Task: estimate the PBEsol ΔSCF on HSE06 geometries result for a Si atom (bonded to 1 H at 1.49 Å and 3 Si at 2.28 to 2.34 Å; 2.1 Å into the Si from the interface) in a stack of Si(110) with an overlayer of SiO2 (model 2) (remark: atoms' shifts narrowly missed their lab check; one small model of the interface; the frozen core made Si's shifts 12% too large in test molecules).
Answer: core-level shift (CLS) of Si 2p from its mean binding energy at interior sites of the silicon layer -0.08 eV, initial-state (IS) term of the Si 2p core-level shift (CLS) with the mean line inside the Si taken as zero -0.34 eV and screening contribution to the Si 2p binding energy shift relative to the average in the interior of the Si layer 0.26 eV